Ge1 Hf2 O8 Ti1 (P2/m), lanthanum-for-hafnium substitution (LaHf), 1/4 substitution / DFT (LDA) / net spin magnetization integrated over the cell 0.998 Bohr magnetons / highest spin magnetic moment among all atomic sites 0.631 Bohr magnetons